Within r2SCAN+D3(BJ), MgZr3 (I4/mmm, no. 139) is found to have an atomic volume of 22.1 Å3/atom.
Within LDA, MnAu2 (I4/mmm, no. 139) is found to have a formation energy of 0.08 eV atom⁻¹.
Within PBEsol, ordered K1.5Rb0.5GeAs2 (Cm, no. 8) (+2% [100] uniaxial strain) (remark: doubtful) is found to have a static dielectric constant ε_0 of 12.5.
Na2PdH6 (Fm-3m, no. 225) (+3% [001] uniaxial strain) was studied in PBEsol, where its calculated lowest direct bandgap equals 3.504 eV.
Within PBEsol, Cs4Cu4Te3Se (Cm) (-3% uniaxial strain along [100]) (remark: without LO-TO splitting) is found to have a highest-frequency Γ mode without LO–TO splitting of 311 cm^-1.
YLiSTe (R-3m, no. 166) was studied in HSE06, where its calculated band gap E_g equals 2.84 eV.
Ga2AlB2N5 (Imm2, no. 44) was studied in rVV10, where its electron effective mass m* equals 0.46 m0.
Within PBEsol, Sc2RuNi (P4/mmm, no. 123) is found to have an a-axis lattice constant of 3.174 Å, a unit cell dimension c of 6.180 Å, a calculated density of 6.661 g/cm^3 and a mean distance to the closest neighbouring atom of 2.722 Å.
Within r²SCAN, ZrAgZn2 (P4/mmm, no. 123) is found to have a calculated density of 7.869 g/cm^3, a mean distance to the closest neighbouring atom of 2.844 Å, an a-axis lattice constant of 4.380 Å, a unit cell dimension c of 3.629 Å and a mean distance d_avg of the 12 nearest atoms from the Zn site of 2.928 Å.
Within PBEsol, ordered Mg0.5Cd0.25Zn0.25Te (Cm, no. 8) is found to have a formation energy of -0.59 eV atom⁻¹.
SrHg2Ga2 (I4/mmm, no. 139) was studied in MS-PBEl, where its formation energy equals -0.42 eV atom⁻¹.
Within PBEsol, Zr2Pt2GePb (R3m, no. 160) is found to have a bulk elastic modulus of 145 GPa.
Within LDA, RuLiO3 (Pmmm, no. 47) (same cell size and shape as RuAgO3) is found to have a near-Fermi-level density of states (DOS, window half-width ≈ 0.2 eV) of 0.733 states/eV per atom.
Within PBEsol+D3(BJ), LiInP (P-3m1, no. 164) is found to have a calculated lowest direct bandgap of 0.493 eV.
Within HSE06, Nb3Ir (Pm-3n) (-0.5% biaxial strain in the (001) plane) is found to have a near-Fermi-level density of states (DOS, window half-width ≈ 0.2 eV) of 0.403 states/eV per atom, an energy difference ΔE with respect to the unstrained lattice of 1.450 meV atom⁻¹ and a mean biaxial stress (tension positive) of -2.740 GPa.
Within HSE06, ordered CdS0.2Te0.8 (R3m, no. 160) is found to have an a-axis lattice constant of 4.546 Å, a unit cell dimension c of 55.73 Å, a calculated density of 5.515 g/cm^3, a mean distance to the closest neighbouring atom of 2.750 Å, a d_min(Cd–first shell) of 2.548 Å and a distance from cadmium to the furthest atom in its first coordination sphere of 2.838 Å.
CaPdAlGe (R3m, no. 160) was studied in PBEsol, where its calculated band gap E_g equals 0.00 eV.
CaSnN2 (I-42d) was studied in HSE06 (remark: doubtful: the cell is unstable against strain in DFT), where its Voigt–Reuss–Hill shear modulus equals 32.97 GPa, its Young's modulus (Voigt–Reuss–Hill average) equals 88.18 GPa, its C11 equals 237.8 GPa, its C12 equals 69.11 GPa, its C13 equals 88.73 GPa and its C33 equals 71.35 GPa.
TiNbVW (F-43m, no. 216) (under biaxial strain of -0.75% in the (001) plane) was studied in HSE06, where its near-Fermi-level density of states (DOS, window half-width ≈ 0.2 eV) equals 1.284 states/eV per atom, its average Fermi velocity equals 4.627 10⁵ m/s, its energy difference ΔE with respect to the unstrained lattice equals 1.137 meV atom⁻¹ and its mean biaxial stress (tension positive) equals -1.526 GPa.
Within PBEsol, wurtzite BeO (P63mc, no. 186) (under biaxial strain of -1% in the (10-10) plane) is found to have a minimum optical phonon frequency ω_min at the Γ point (imaginary modes negative) of 323.2 cm^-1, an average lattice thermal conductivity at 300 K of 389.9 W/m-K, a κ_lat ⊥ c at 300 K of 386.8 W/m-K, a κ_L along the c axis at 300 K of 395.9 W/m-K and an isotopically pure lattice thermal conductivity κ_pure at 300 K, averaged over x, y and z of 397.9 W/m-K. Measurements on unstrained BeO (P63mc) find a thermal conductivity of 270 W/(m K) (substrate ceramic) and a thermal conductivity of 2.5 W/(cm K) (approximate). Measurements on unstrained BeO (bromellite, P63mc) find a thermal conductivity of 370 W/(m K) (in the basal plane).
Sc2ZnAl3 (R-3m) was studied in PBEsol, where its minimum optical phonon frequency ω_min at the Γ point (imaginary modes negative) equals 118.5 cm^-1.
Within PET-MAD-S 1.6 (machine-learned potential), LuScAu2O6 (P2/m) (+4.5% biaxial strain in the (100) plane, other dimensions held) is found to have a minimum optical phonon frequency ω_min at the Γ point (imaginary modes negative) of 18.81 cm^-1.
VSe2 (P63mc, no. 186) (same cell size and shape as VS2) was studied in rVV10 (remark: without LO-TO splitting), where its highest-frequency Γ mode without LO–TO splitting equals 370 cm^-1.
Within PET-MAD-S 1.6 (machine-learned potential), ordered In0.25Ga0.75P0.5Sb0.5 (P-4m2, no. 115) (under biaxial strain of -2% in the (001) plane) (remark: without LO-TO splitting) is found to have a highest-frequency Γ mode without LO–TO splitting of 341 cm^-1.